Q: What does r²SCAN+rVV10 give for TlTbS2 (space group No. 166)?
A: The E_form is -1.73 eV atom⁻¹.

Q: What does r²SCAN+rVV10 give for NaTl3Th2Se6 (space group No. 12)?
A: The E_form is -1.35 eV atom⁻¹.

Q: What does r²SCAN give for cerium nickel borocarbide (space group No. 139)?
A: The E_form is -0.51 eV atom⁻¹.

Q: What does r²SCAN give for Fe2Rh3Ir3 (space group No. 47)?
A: The E_form is -0.10 eV atom⁻¹.

Q: What does r²SCAN give for Cs2KSnF8 (space group No. 10)?
A: The E_form is -2.70 eV atom⁻¹.

Q: What does r²SCAN+U give for La2Co2O7 (space group No. 82)?
A: The E_form is -2.13 eV atom⁻¹.

Q: What does r²SCAN give for LiBa2TcH6 (space group P-3m1)?
A: The E_form is -0.55 eV atom⁻¹.

Task: estimate the r²SCAN result for Zr4CuSi (space group No. 124).
Answer: E_form -0.44 eV atom⁻¹

Q: What does r²SCAN+U give for Dy2CuGe4O12 (space group No. 2)?
A: The E_form is -2.39 eV atom⁻¹.

Task: estimate the r²SCAN result for LaNiIrSnP (space group No. 129).
Answer: E_form -0.88 eV atom⁻¹

Task: estimate the r²SCAN result for Th4Si3S (space group No. 139).
Answer: E_form -1.10 eV atom⁻¹

Q: What does r²SCAN give for Cr4Mn2Al3C3 (space group C2/c)?
A: The E_form is -0.15 eV atom⁻¹.